Computed values

Crystal & System & Theory & Remark & Result \\
\hline
GaF3(01-12) with one added GaF3 unit & reaction GaCl2* + F* + SiCl4(g) → GaCl3* + SiFCl3(g) at the added Ga atom (originally bonded to 6 F), 2.01 nm² slab cell & ωB97M-V//r²SCAN+rVV10 & not checked against measurements & reaction energy of the ligand's uptake -0.57 eV \\
4H-SiC (P63mc) with a substitutional Sb concentration of 1.0×10²¹/cm³ (2.08% of Si lattice sites) & ordered neutral h-site dopants, 4 C neighbors, undoped-host lattice (r2SCAN), site sym. 3m, w/o SOC & DFT (r2SCAN) & not checked against measurements; another form is close in energy, and other methods may prefer it & Fermi level above the conduction band edge (undoped host with as many electrons in rigid bands) 0.331 eV; density of states at the Fermi level (undoped host with as many electrons in rigid bands) 6.6e+21 per eV per cm³ \\
gas-phase reaction PtHMe(cod) → Pt(cod) + CH4 & cod: 1,5-cyclooctadiene & PBE0-D3(BJ) & not checked against measurements; the saddle lies below the separated products & activation enthalpy at 298 K (one step) 111.9 kJ/mol; activation entropy at 298 K and 1 bar (one step) 15 J/(mol K) \\
a-SiO2 terminated by OH at an areal density of 4.1 nm⁻² & band of the Si-O stretch of OH bonded to Si (mixed with the motion of the slab's own bonds; the higher in wavenumber of 2 such; one mode per cell) at the reacting site before the step O-H* + SiHCl3 → O-SiHCl2* + HCl, 1.5 nm² per periodic cell & rev-vdW-DF2 & one small patch, and a learned potential made the glass & mean length of the stretching bonds 1.634 Å \\